| formula | system | method | remark | maximum total electron ionization cross section σ_max [Å²] | electron ionization (EI) cross-section peak energy [eV] |
|---|---|---|---|---|---|
| gaseous La(OH)2 | name: dihydroxolanthanum | binary-encounter-Bethe (BEB) theory on Hartree-Fock orbitals with an ωB97M-V threshold | not checked against measurements; Hartree-Fock's electronic state may differ from DFT's | 9.82 | 66 |
| gaseous CaI | name: calcium monoiodide | binary-encounter-Bethe (BEB) theory on Hartree-Fock orbitals with an ωB97M-V threshold | not checked against measurements | 11.2 | 40 |